Calculated properties

We ran TPSS on ordered BiTa0.5Nb0.5O4 (Pm) (remark: doubtful: it includes the strain energy of another functional's geometry) and found that its energy of mixing from BiTaO4 and BiNbO4 in the Pmn21 structure is -0.361 meV/atom.
We ran DFT-PBE on a neutral Cd-on-Mg antisite in MgCdZnO3 (P3m1) (24-atom cell) and found that its mean outward shift of the defect site's first shell of neighbours is 0.118 Å and its largest shift of a host atom is 0.121 Å.
When Pt2Al3Ga (Pn-3m) is calculated with DFT-r2SCAN, the highest zone-centre vibration of the computed cell is 312.0 cm⁻¹ and the energy of mixing from PtGa2 and PtAl2 in the Fm-3m structure is -2.546 meV/atom.
We ran LAK on Li(Ru)[0] in LiRuSn4 (I4/mcm) (cell size N_atoms = 24) and found that its density of states within about 0.4 eV of the Fermi level is 0.284 states/eV per atom.